With r2SCAN with half a core hole, we obtain for an O atom (neighbours Ga at 1.88 Å (which has 4 O), Ga at 2.00 Å (5 O), In at 2.18 Å (5 O), In at 2.28 Å (5 O); 2.24 Å from the defect) at an O vacancy (charge 0; the missing O was bonded to 3 In; nearest metals In at 1.7 Å, In at 2.1 Å, In at 2.4 Å, Ga at 2.9 Å and Ga at 3.5 Å) in amorphous InGaZnO4 (cooled at 3 K/ps) (1 eV broadening, energy scale calibrated to ZnO's measured peak) (remark: such values missed their lab check; a learned potential made the glass) a photon energy at which the O K-edge absorption cross section first reaches 0.25 Mb of 531.66 eV, a normalized first moment of the O K-edge XAS spectrum over 528–548 eV of 538.83 eV, an O K-edge XANES peak energy (peak 1 of 2) of 534.4 eV and an O K-edge photoabsorption peak location (no. 2 of 2) of 538.1 eV. Calculations on an O atom (neighbours Ga at 1.92 Å (which has 6 O), Ga at 1.97 Å (5 O), In at 2.06 Å (5 O); 2.52 Å from the defect) at an O vacancy (charge 0; the missing O was bonded to 2 In and 1 Ga; nearest metals Ga at 1.5 Å, In at 1.9 Å, In at 2.4 Å, In at 3.2 Å and Ga at 3.3 Å) in a-In-Ga-O (cation ratio In:Ga = 2:1) (broadening width 1 eV, energies corrected to reproduce the experimental peak in ZnO) with LAK with a full core hole on r2SCAN geometries (remark: such values missed their lab check; a learned potential made the glass) yield a photon energy at which the O K-edge absorption cross section first reaches 0.25 Mb of 531.92 eV, a normalized first moment of the O K-edge XAS spectrum over 528–548 eV of 538.86 eV, an O K-edge XANES peak energy (peak 1 of 3) of 534.4 eV, an O K-edge photoabsorption peak location (no. 2 of 3) of 538.2 eV and an O K-edge absorption peak energy (3rd of 3 peaks) of 542.2 eV. Calculations on an O atom (neighbours Ga at 1.88 Å (which has 5 O), Zn at 1.95 Å (4 O), Zn at 2.00 Å (4 O), In at 2.42 Å (6 O)) in amorphous In-Ga-Zn-O (In:Ga:Zn = 1:4:1) (melt-quench model no. 3, without defects, 1 eV smearing, energy calibration from the experimental ZnO peak position) with r2SCAN with a full core hole (remark: such values missed their lab check; a learned potential made the glass) yield a photon energy at which the O K-edge absorption cross section first reaches 0.25 Mb of 532.03 eV, a normalized first moment of the O K-edge XAS spectrum over 528–548 eV of 538.85 eV, an O K-edge XANES peak energy (peak 1 of 3) of 534.8 eV, an O K-edge photoabsorption peak location (no. 2 of 3) of 541.6 eV and an O K-edge absorption peak energy (3rd of 3 peaks) of 543.6 eV. Calculations on an O atom (neighbours Ga at 1.85 Å (which has 4 O), Ga at 1.96 Å (5 O), Zn at 2.01 Å (4 O), Ga at 2.18 Å (5 O)) in a-Ga-Zn-O (cation ratio Ga:Zn = 1:1) (melt-quench model no. 5, without defects, 1 eV smearing, energy calibration from the experimental ZnO peak position) with r2SCAN with half a core hole (remark: such values missed their lab check; a learned potential made the glass) yield a photon energy at which the O K-edge absorption cross section first reaches 0.25 Mb of 532.70 eV, a normalized first moment of the O K-edge XAS spectrum over 528–548 eV of 539.21 eV, an O K-edge XANES peak energy (peak 1 of 2) of 535.3 eV and an O K-edge photoabsorption peak location (no. 2 of 2) of 539.7 eV. With r2SCAN with half a core hole, we obtain for an O atom (neighbours Zn at 1.94 Å (which has 4 O), Zn at 2.00 Å (5 O), Zn at 2.04 Å (4 O), Zn at 2.17 Å (5 O)) in amorphous In-Ga-Zn-O (In:Ga:Zn = 2:1:3) (melt-quench model no. 7, without defects, 1 eV smearing, energy calibration from the experimental ZnO peak position) (remark: such values missed their lab check; a learned potential made the glass) a photon energy at which the O K-edge absorption cross section first reaches 0.25 Mb of 531.74 eV, a normalized first moment of the O K-edge XAS spectrum over 528–548 eV of 538.54 eV, an O K-edge XANES peak energy (peak 1 of 4) of 535.6 eV, an O K-edge photoabsorption peak location (no. 2 of 4) of 540.8 eV, an O K-edge absorption peak energy (3rd of 4 peaks) of 543.9 eV and an energy of the 4th of 4 peaks in the oxygen K-edge X-ray absorption spectrum of 546.0 eV.